First-principles data

isolated Rh_ad on H:Si(100)-(2×1) (one Si–H bond per dimer atom)
functional: r2SCAN+rVV10
distance to the closest Si atom at the transition state for the easiest surface hop: 2.23 Å
hTS of the easiest hop (zero at the clean surface's outermost atom): -1.71 Å
net Bader charge at the saddle point of the lowest-energy hopping path: -1.00 e
size of the adatom's Hirshfeld spin moment at the activated state of the easiest hop: 0.48 μ_B